Simulation summary

Si, Ge$_\text{Si}$–Zn$_\text{Si}$ center, charge 0, spin 1, about Cs symmetry, nucleus: Si with 3 Si at 2.35 to 2.36 Å and 1 Ge at 2.40 Å, 2.4 Å from the atom with the most spin, mean of 2 alike by HSE06 (remark: the ground state is unsure; the isotropic part lacks core polarization) -> Fermi-contact hyperfine coupling a for silicon-29 -1.34 MHz, ²⁹Si anisotropic hyperfine parameter b (with A∥ = a + 2b) -2.70 MHz